Computed values

## CuCdSn4O6 (Pm)
r2SCAN results
mean distance from the Cu site to its 4 nearest neighbours: 1.974 Å

## CuInLaTeSe2 (Pm, No. 6)
r2SCAN results
mean distance from the Cu site to its 4 nearest neighbours: 2.565 Å